{"compound": "free-standing (010) slab of polar orthorhombic (Pca21) Hf₀.₅Zr₀.₅O₂ with 6 cation layers", "system": "polar axis c, Hf and Zr in alternate planes, 2×1 cell, bare, doped with 1 Sr for Hf and 1 O vacancy per 53 Å² cell, dopants in the second cation layer", "method": "one-shot HSE06 on r2SCAN+rVV10 orbitals and geometries", "remark": "not checked against measurements", "solution energy (taking up rock-salt SrO and giving off monoclinic HfO2) [eV per Sr]": 0.013}